Simulation summary

| Compound | Space group | System | Theory | Remark | Formation energy [eV] |
|---|---|---|---|---|---|
| Y2ZnAl | P4/mmm | neutral Y-on-Al antisite, 32-atom cell, from the pure elements | SOGGA | doubtful: it includes the strain energy of another functional's geometry | 1.76 |